Calculated properties

At the ωB97X-D3(BJ) level, gaseous ZrCp(NMe2)3⁺ (doublet, cation of: (cyclopentadienyl)tris(dimethylamido)zirconium) shows a lowest Hirshfeld spin population of any NMe2 ligand of 0.01 and a highest Hirshfeld fragment spin population among the dimethylamido ligands of 0.92. According to ωB97X-D3(BJ), gaseous HfCp(NMe2)3⁺ (doublet, cation of: (cyclopentadienyl)tris(dimethylamido)hafnium) has a lowest Hirshfeld spin population of any NMe2 ligand of 0.01 and a highest Hirshfeld fragment spin population among the dimethylamido ligands of 0.91. At the ωB97X-D3(BJ) level, gaseous SiH(NMe2)2 (name: bis(dimethylamido)hydridosilicon) shows a lowest Hirshfeld spin population of any NMe2 ligand of 0.10 and a highest Hirshfeld fragment spin population among the dimethylamido ligands of 0.15.